{"compound": "orthorhombic ordered Hf₃Te₁.₅Se₀.₅", "space_group": "Amm2, No. 38", "method": "rVV10", "E_form [eV atom⁻¹]": -0.6}